First-principles data

Ti3Ni20Si6 (space group Fm-3m) by r²SCAN => heat of formation -0.42 eV atom⁻¹
KPtTaTe3 (space group P21/m, #11) by r²SCAN => heat of formation -0.65 eV atom⁻¹
Ba3Au2Zn2Sb4 (space group P-3m1, #164) by r2SCAN+rVV10 => heat of formation -0.85 eV atom⁻¹
β-thorium disilicide by r²SCAN => heat of formation -0.63 eV atom⁻¹; vs measured: formation enthalpy -174.1 kJ/mol (hexagonal, 298 K)
Ba4Sr3V2O11 (space group I4/mmm, #139) by r2SCAN+U+rVV10 => heat of formation -2.94 eV atom⁻¹
pyrite-type MnSe2 (space group Pa-3) by HSE => heat of formation -0.71 eV atom⁻¹; vs measured: formation enthalpy -180.5 kJ/mol (single crystal, 298.15 K, recalculated from 630-760 K with estimated heat capacity, emf)
CsBa2TaNb2O8S2 (space group P4/mmm, #123) by GGA-PBE => heat of formation -2.51 eV atom⁻¹
olivine-type cobalt(III) phosphate by r2SCAN+U => heat of formation -1.90 eV atom⁻¹